uncoated rutile-phase TiO2(110), ordered monolayer of the thiol C6H5F9S (R-SH → RS* + H*, R = 1H,1H,2H,2H-perfluorohexyl, H* on a surface anion) / r2SCAN+rVV10 on rev-vdW-DF2 geometries (remark: not checked against measurements; sensitive to the slab's thickness; a small difference, which magnifies errors; at one density or more, protons moved, so the layer isn't quite the equation's product) / reaction energy per added molecule (on going from 2.61 to 3.49 per nm², negative if favourable) -1.6 eV